Simulation summary

tetragonal MnPtNi2 in P4/mmm was studied in SOGGA, where its volume per atom equals 12.0 Å³ per atom. Within MACE-MPA-0 (machine-learned potential), Ba2AuP in Fm-3m (remark: without LO-TO splitting) is found to have a highest Γ-point phonon frequency of 126 cm^-1. monoclinic Al7InN5As3 in Pm was studied in LDA, where its volume per atom equals 14.5 Å³ per atom. Within LDA, tetragonal InTlCuAgS4 in I-4 is found to have a Voigt–Reuss–Hill shear modulus of 20.36 GPa, a Hill-averaged Young's modulus of 55.74 GPa, a second-order elastic constant C11 of 86.93 GPa, a second-order elastic constant C12 of 64.18 GPa, a second-order elastic constant C13 of 62.72 GPa and a second-order elastic constant C33 of 85.30 GPa.